Calculated properties

With rev-vdW-DF2, we obtain for Mg$_2$Zn$_8$Se$_8$TeS (C2, No. 5) (remark: doubtful: it includes the strain energy of another functional's geometry) an energy of mixing from MgZn4Se4Te and MgZn4Se4S in the Imm2 structure of 0.818 meV/atom.